{"formula": "AlV₂C MAX phase", "case": "(0001) in-plane biaxial strain of +2%", "xc": "PET-OMAD-S (machine-learned potential)", "strain energy per atom [meV/atom]": 9.332, "mean in-plane stress σ∥ (positive = tensile) [GPa]": 6.193}
{"formula": "Al₃Mg", "sg": "Cmmm, orthorhombic", "case": "+3% biaxial strain in (001), no Poisson relaxation", "xc": "MACE-MPA-0 (machine-learned potential)", "strain energy per atom [meV/atom]": 14.45, "mean in-plane stress σ∥ (positive = tensile) [GPa]": 3.883}
{"formula": "Sn₂GeSiO₈", "sg": "Cmmm, orthorhombic", "case": "+1.2% uniaxial strain parallel to [001]", "xc": "PBEsol", "strain energy per atom [meV/atom]": 1.580, "longitudinal stress in uniaxial tension (+) or compression (−) [GPa]": 4.100}
{"formula": "rock-salt RbF", "sg": "Fm-3m", "case": "-3% biaxial strain in the (110) plane, other dimensions held", "xc": "PBE", "strain energy per atom [meV/atom]": 8.395, "mean in-plane stress σ∥ (positive = tensile) [GPa]": -2.037}